aluminum ruthenium oxide (AlRuO₄) (I4₁md)
functional: HSE06
theoretical band gap: 1.46 eV

manganese gold silicide (Mn₂Au₃Si) (Fd3̄m)
functional: r²SCAN
formation energy: -0.07 eV per atom

VBe₃ intermetallic (Pm3̄m)
functional: r²SCAN
formation energy: -0.13 eV per atom

ScPd₄Ga₃ intermetallic (R3)
functional: revTPSS
net magnetic moment: 0.00 μB per atom

monoclinic molybdenum(IV) oxide (P2₁/c), (111̄)-oriented surface
functional: r²SCAN
surface energy: 1.73 J/m²

aluminum silicide (Al₄Si₁₃) (R3m), spin-restricted
functional: r²SCAN
formation energy: 0.18 eV per atom

zirconium vanadium oxide (ZrV₂O₅) (P2₁/c)
functional: HSE06
theoretical least direct gap: 2.34 eV
density: 5.30 g/cm³

Cu₂Mo₃TeS₄ (P6/mmm)
functional: r²SCAN
volume: 23.7 Å³ per atom

iron palladium germanide (Fe₂Pd₃Ge₃) (P6₃/mcm)
functional: r²SCAN
volume: 14.1 Å³ per atom

La₄Co₅Ru intermetallic (C2/m)
functional: r²SCAN
largest atomic moment: 1.65 μB
magnetisation: 0.00 T
size of the spin polarisation at Fermi level: 0.00 %
lead of parallel spins over the best other order: -44 meV per magnetic atom

yttrium ruthenium platinum germanide (Y₄RuPt₆Ge₆) (Im3̄m)
functional: r²SCAN
volume: 17.7 Å³ per atom

hafnium aluminum silicide (HfAl₃Si) (Cmcm)
functional: r²SCAN
volume: 17.4 Å³ per atom